According to optB88-vdW//rev-vdW-DF2, the Cl-transfer step from adsorbed BHCl to the Mo(110) surface, BHCl* → BH* + Cl* (remark: the same calculation in rev-vdW-DF2 missed its lab check) has a forward barrier Ea,fwd, referenced to the adsorbed reactant of 0.31 eV.
According to optB88-vdW//rev-vdW-DF2, the H-transfer step from adsorbed CHCHCHC to the Ru(0001) surface, CHCHCHC* → CCHCHC* + H* (remark: the same calculation in rev-vdW-DF2 missed its lab check) has a forward barrier Ea,fwd, referenced to the adsorbed reactant of 0.35 eV.